Calculated properties

compound  space group  case  theory  remark  result
initially bare Cu(111), then modified (added N: 18.2 per nm²)  -  recoil ejection of N from the surface, kick along the outward normal to the N atom, which has 4 N-Cu bonds to the surface and is outermost, 0.66 nm² cell at 0 K, one trajectory after a recoil of 6.513 eV  r²SCAN molecular dynamics  -  atomic-sphere magnetic moment of the N at t = 76.19 fs 1.91 μ_B
SiH3SiHSiH3 adsorbed on Ni-terminated δ-Ni2Si(100) (axes b < a < c) precovered with 13.4 Si per nm²  -  1.05 nm² cell  RPBE//rev-vdW-DF2  the same calculation in rev-vdW-DF2 missed its lab check on clean surfaces; the surface itself rearranges  formation energy referenced to gas-phase SiH₄ and H₂ -0.34 eV
β-Si₃N₄(0001) surface with 6.0 NH₂ and 6.0 NH groups per nm²  -  C atom (in a molecule with no bond to the surface; bonded to O and Co; one of 6 alike) of intact adsorbed dicobalt hexacarbonyl tert-butylacetylene, coverage 0.67 per nm²  PBEsol ΔSCF on r²SCAN+rVV10 geometries  its lab check passed, but had no case like this; less sure, as electrons probably drifted into a level that the hole pulls down  BE(C 1s) relative to E_vac of the surface prior to adsorption (single-line experimental calibration) 292.22 eV
α-aluminum(III) oxide  R-3c  Ir substitutional on Al, charge +1, spin 1/2, about C3 symmetry, nucleus: O with 3 Al at 1.85 to 2.01 Å and 1 Ir at 1.97 Å, 1.97 Å from the atom with the most spin, mean of 3 alike  hybrid DFT (HSE06)  -  isotropic ¹⁷O HFCC -5.64 MHz; ¹⁷O anisotropic hfi parameter (A∥ − a)/2 -9.47 MHz; C_Q(¹⁷O) -4.93 MHz; quadrupole asymmetry parameter 0.47; atomic spin population (Voronoi partitioning) 0.051 electrons; PAW-sphere s spin population of the atom 0.001 electrons
Lu_W in free-standing monolayer 2H-WS₂  -  -  r²SCAN+rVV10  a lower bound, as the guest's own compounds aren't counted; not checked against measurements  neutral-state formation energy at W-rich chemical potentials, with hexagonal close-packed lutetium as the Lu source 0.38 eV; neutral-state formation energy at S-rich chemical potentials, with hexagonal close-packed lutetium as the Lu source -2.17 eV
the reaction CH3C(CH3)O* → CH3C(CH2)O* + H* on W(110)  -  -  RPBE//rev-vdW-DF2  -  activation energy from the adsorbed reactant 0.54 eV; apparent activation barrier, referenced to the gas-phase reactant -0.20 eV
amorphous SiO2 with 4.1 OH per nm²  -  C atom (in CH5OSi; bonded to 3 H and Si) of the adsorbed product of the step O-SiHMe(OEt)* + H2O → O-SiHMe(OH)* + EtOH (earlier: SiHMe(OEt)2 binds at O-H and loses OEt as EtOH), coverage 0.69 per nm²  r²SCAN on r²SCAN+rVV10 geometries  one small patch, and a learned potential made the glass; the surface is metastable, as it has a lower form; the product may have lower forms  Bader atomic charge q(C) in the electronic ground state -0.77 e; final-state partial charge on C from Bader analysis, including the charge of the core hole -1.41 e; Bader electrons gained by the adsorbate upon core-hole creation (overestimates the charge transfer) 0.08
H2 adsorbed on Al/Co-terminated CoAl(110) precovered with 3.3 I per nm²  -  0.91 nm² cell  r²SCAN+rVV10//rev-vdW-DF2  the same calculation in rev-vdW-DF2 missed its lab check on clean surfaces; an adsorbed state may be short-lived; only a state on top of the layer, and a chemisorbed one may have been missed; it may split as it lands; the slab's lower magnetic state isn't used  adsorption energy ΔE_ads (exothermic negative) -0.05 eV